Simulation summary

crystal & symmetry & case & method & remark & result \\
\hline
3C-silicon carbide & F$\bar{4}$3m & Cu dopant on a Si site (Cu$_{Si}$), 3C polytype, charge -2, spin 1/2, about C1 symmetry, nucleus: C with 3 Si at 1.80 to 1.83 Å and 1 Cu at 2.03 Å, 2.03 Å from the atom with the most spin & PBEsol on HSE06 geometries & - & isotropic ¹³C hyperfine coupling a 14.5 MHz; axial ¹³C hyperfine coupling b (A∥ = a + 2b) 9.86 MHz; net spin on the atom (in its Voronoi cell) 0.107 electrons \\
gaseous Co(CO)2(NO)(SMe2)⁺ & - & doublet, cation of: dicarbonyl(dimethyl sulfide)(nitrosyl)cobalt & ωB97X-D3(BJ) & - & zero-point energy 2.739 eV \\
Ge dangling bond with three Ge back-bonds in the near-interface region of Ge(001) covered by Al$_2$O$_3$ & - & 0.7 Å into the Ge from interface 1, the upper (001) face of Ge against Al2O3, total charge 0, reaction: among the atoms of Ge-H + HF, a step that breaks Ge-F, Ge-H, Ge-O, Al-O, O-Al and O-H and forms Ge-O, Ge-O, Ge-F, Al-O, Al-O, Al-F and H-H & RPBE & one path at one site in one model; a more direct path may be much lower; an end point may not be fully relaxed; may include a change elsewhere in the stack; more than one step, with one saddle converged; the path dips below its start; not checked against measurements & forward barrier 0.99 eV \\
monoclinic hafnium oxide & P2$_1$/c & Zr–Li complex (Zr$_{Hf}$–Li$_{i}$), defect charge of +1 & DFT-r2SCAN & such values missed their lab check, which had only other elements & initial-state Hf 4f binding-energy shift from the perfect crystal (one atom 2.7 Å from the defect's centre, the lower in value of 2 sorts there) 0.20 eV; initial-state Hf 4f binding-energy shift from the perfect crystal (one atom 2.7 Å from the defect's centre, the higher in value of 2 sorts there) 0.26 eV; initial-state Hf 4f binding-energy shift from the perfect crystal (one atom 3.0 Å from the defect's centre) 0.19 eV \\